DFT results

AuAgCa2P2 (C2/m) by HISS → enthalpy of mixing ΔH_mix from the P63/mmc end members CaAuP and CaAgP 4.238 meV atom⁻¹